{"formula": "BaPd4Bi2 intermetallic", "sg": "I4/mcm", "xc": "r²SCAN", "real part of the dielectric constant at a wavelength of 633 nm": 0.29, "imaginary part of the relative permittivity at 633 nm": 12}
{"formula": "Ba2MgIn2 intermetallic", "sg": "C2/m", "xc": "r²SCAN", "real part of the dielectric constant at a wavelength of 633 nm": 1.4, "imaginary part of the relative permittivity at 633 nm": 16}
{"formula": "TiNbAl6 intermetallic", "sg": "P4/mmm", "xc": "r²SCAN", "real part of the dielectric constant at a wavelength of 633 nm": 14, "imaginary part of the relative permittivity at 633 nm": 23}
{"formula": "Ba2GaSn3", "sg": "Pmm2", "xc": "r²SCAN", "real part of the dielectric constant at a wavelength of 633 nm": 1.5, "imaginary part of the relative permittivity at 633 nm": 16}
{"formula": "Rh3Zn2Ga intermetallic", "sg": "P-3m1", "xc": "r²SCAN", "real part of the dielectric constant at a wavelength of 633 nm": 0.41, "imaginary part of the relative permittivity at 633 nm": 15}
{"formula": "tantalum copper silicide Ta2CuSi", "sg": "Amm2", "xc": "r²SCAN", "real part of the dielectric constant at a wavelength of 633 nm": 2.1, "imaginary part of the relative permittivity at 633 nm": 22}
{"formula": "MgAgIn2 intermetallic", "sg": "I4/mmm", "xc": "r²SCAN", "real part of the dielectric constant at a wavelength of 633 nm": -32, "imaginary part of the relative permittivity at 633 nm": 19}
{"formula": "Y2Ag3Ga intermetallic", "sg": "Pmm2", "xc": "r²SCAN", "real part of the dielectric constant at a wavelength of 633 nm": -7.8, "imaginary part of the relative permittivity at 633 nm": 13}
{"formula": "LaRu2GeP", "sg": "I4mm", "xc": "r²SCAN", "real part of the dielectric constant at a wavelength of 633 nm": 8.4, "imaginary part of the relative permittivity at 633 nm": 15}
{"formula": "gallium thorium selenide GaTh4Se3", "sg": "Pm-3m", "xc": "r²SCAN+rVV10", "real part of the dielectric constant at a wavelength of 633 nm": -2.8, "imaginary part of the relative permittivity at 633 nm": 11}
{"formula": "LaY3 intermetallic", "sg": "P-6m2", "xc": "r²SCAN", "real part of the dielectric constant at a wavelength of 633 nm": -4.4, "imaginary part of the relative permittivity at 633 nm": 23}
{"formula": "Co3Pt intermetallic", "sg": "Pmm2", "xc": "r²SCAN", "real part of the dielectric constant at a wavelength of 633 nm": -12, "imaginary part of the relative permittivity at 633 nm": 36}
{"formula": "CaAgAl3 intermetallic", "sg": "I4mm", "xc": "r²SCAN", "real part of the dielectric constant at a wavelength of 633 nm": -0.08, "imaginary part of the relative permittivity at 633 nm": 26}
{"formula": "LiPtCd2 intermetallic", "sg": "Fm-3m", "xc": "r²SCAN", "real part of the dielectric constant at a wavelength of 633 nm": -14, "imaginary part of the relative permittivity at 633 nm": 5.5}
{"formula": "scandium palladium antimonide Sc3Pd12Sb", "sg": "P4/mmm", "xc": "r²SCAN", "real part of the dielectric constant at a wavelength of 633 nm": 12, "imaginary part of the relative permittivity at 633 nm": 25}
{"formula": "Ta4NbMo intermetallic", "sg": "C2/m", "xc": "r²SCAN", "real part of the dielectric constant at a wavelength of 633 nm": -0.89, "imaginary part of the relative permittivity at 633 nm": 16}
{"formula": "Nb3VMn4", "sg": "P4/mmm", "xc": "r²SCAN", "real part of the dielectric constant at a wavelength of 633 nm": 6.0, "imaginary part of the relative permittivity at 633 nm": 32}
{"formula": "SrPd4Sn2 intermetallic", "sg": "P42/mnm", "xc": "r²SCAN", "real part of the dielectric constant at a wavelength of 633 nm": -8.0, "imaginary part of the relative permittivity at 633 nm": 13}
{"formula": "barium tantalum sulfide Ba3Ta2S7", "sg": "I4/mmm", "xc": "r²SCAN+rVV10", "real part of the dielectric constant at a wavelength of 633 nm": 5.4, "imaginary part of the relative permittivity at 633 nm": 1.1}
{"formula": "Ti5TaSn2", "sg": "I4/mmm", "xc": "r²SCAN", "real part of the dielectric constant at a wavelength of 633 nm": 8.0, "imaginary part of the relative permittivity at 633 nm": 21}
{"formula": "chromium rhodium oxide CrRh2O6", "sg": "P42/mnm", "xc": "r²SCAN", "real part of the dielectric constant at a wavelength of 633 nm": 5.6, "imaginary part of the relative permittivity at 633 nm": 3.3}
{"formula": "CaZn12 intermetallic", "sg": "I4/mmm", "xc": "r²SCAN", "real part of the dielectric constant at a wavelength of 633 nm": -18, "imaginary part of the relative permittivity at 633 nm": 35}
{"formula": "TiPdPt6", "sg": "P4/mmm", "xc": "r²SCAN", "real part of the dielectric constant at a wavelength of 633 nm": -15, "imaginary part of the relative permittivity at 633 nm": 47}
{"formula": "SrAu6Sn2", "sg": "P4/mmm", "xc": "r²SCAN", "real part of the dielectric constant at a wavelength of 633 nm": 0.03, "imaginary part of the relative permittivity at 633 nm": 24}